DFT results

HfTi3As2P2 in P3m1, (11-20) surface, 8.9 Å film / PET-MAD-S 1.6 (machine-learned potential) / γ_surf 1.79 J/m^2
RuGeSi in P4/nmm, (001) surface plane, slab thickness = 16.1 Å / HSE (remark: doubtful: it includes the strain energy of another functional's geometry) / γ_surf 1.19 J/m^2
Ti3Fe4Ga in P4/mmm, (110) surface plane, slab thickness = 4.1 Å / GGA-PBEsol (remark: doubtful) / γ_surf 2.31 J/m^2
TaNb4Ga3 in I4/mcm, (101) surface plane, slab thickness = 4.5 Å / PET-OMAD-S (machine-learned potential) / γ_surf 2.11 J/m^2
TaNb2Co9 in R-3m, (0001) surface plane, slab thickness = 12.3 Å / r²SCAN / γ_surf 2.24 J/m^2
TiPtGa in P63/mmc, (11-20) surface plane, slab thickness = 4.4 Å / r²SCAN / γ_surf 1.71 J/m^2
Co2PdNi2 in I4/mmm, (101) surface plane, slab thickness = 10.0 Å / PET-OMat-S (machine-learned potential) / γ_surf 2.13 J/m^2
ZrV2Ga4 in I4/mmm, (101) surface, 12.0 Å film / HSE (remark: doubtful: it includes the strain energy of another functional's geometry) / γ_surf 1.66 J/m^2
CoS2Cl2 in C2/m, (001) surface, 13.9 Å film / MACE-MPA-0 (machine-learned potential) / γ_surf 0.18 J/m^2
CaZnP in C2/m, (001) surface plane, slab thickness = 6.3 Å / GGA-PBEsol / γ_surf 0.54 J/m^2
ZrBi in P213, (001) surface plane, slab thickness = 5.8 Å / r2SCAN+rVV10+SOC (remark: doubtful: it includes the strain energy of another functional's geometry) / γ_surf 0.56 J/m^2
InSnBi in I4mm, (100) surface plane, slab thickness = 9.0 Å / SOGGA (remark: doubtful: it includes the strain energy of another functional's geometry) / γ_surf 0.55 J/m^2